Computed values

With r2SCAN, we obtain for Co$_4$GaS$_8$ (cobalt gallium sulfide) (F-43m) an optical dielectric constant (real part, 633 nm) of 10 and an absorptive part ε$_2$ of the complex permittivity for 633 nm light of 14.
With r2SCAN, we obtain for intermetallic Ti$_6$Nb$_2$Al (C2/m) an optical dielectric constant (real part, 633 nm) of -4.5 and an absorptive part ε$_2$ of the complex permittivity for 633 nm light of 23.
Calculations on intermetallic BaSrAl (I4mm) with r2SCAN yield an optical dielectric constant (real part, 633 nm) of -5.5 and an absorptive part ε$_2$ of the complex permittivity for 633 nm light of 9.4.
With r2SCAN, we obtain for Ca$_3$IrSi$_3$ (calcium iridium silicide) (Cmcm) an optical dielectric constant (real part, 633 nm) of 4.4 and an absorptive part ε$_2$ of the complex permittivity for 633 nm light of 15.
Calculations on intermetallic Rh$_2$PtZn$_4$ (I4/mmm) with r2SCAN yield an optical dielectric constant (real part, 633 nm) of -0.07 and an absorptive part ε$_2$ of the complex permittivity for 633 nm light of 29.
Calculations on intermetallic Ti$_2$NiZn (P4mm) with r2SCAN yield an optical dielectric constant (real part, 633 nm) of 5.4 and an absorptive part ε$_2$ of the complex permittivity for 633 nm light of 26.
With r2SCAN, we obtain for Ni2RhZn6 (P-3m1) an optical dielectric constant (real part, 633 nm) of -4.6 and an absorptive part ε$_2$ of the complex permittivity for 633 nm light of 18.
Calculations on SrIrCu (Imma) with r2SCAN yield an optical dielectric constant (real part, 633 nm) of -1.8 and an absorptive part ε$_2$ of the complex permittivity for 633 nm light of 21.
Calculations on intermetallic SrYPd$_2$Al$_4$ (Amm2) with r2SCAN yield an optical dielectric constant (real part, 633 nm) of -0.92 and an absorptive part ε$_2$ of the complex permittivity for 633 nm light of 15.
With r2SCAN, we obtain for intermetallic LaTa$_2$Ru$_3$ (P4/mmm) an optical dielectric constant (real part, 633 nm) of 8.2 and an absorptive part ε$_2$ of the complex permittivity for 633 nm light of 30.
With r2SCAN, we obtain for intermetallic TiAuIn (P6$_3$/mmc) an optical dielectric constant (real part, 633 nm) of 2.7 and an absorptive part ε$_2$ of the complex permittivity for 633 nm light of 21.
Calculations on intermetallic Mg$_2$Ag$_5$Zn$_5$ (C2/m) with r2SCAN yield an optical dielectric constant (real part, 633 nm) of -16 and an absorptive part ε$_2$ of the complex permittivity for 633 nm light of 17.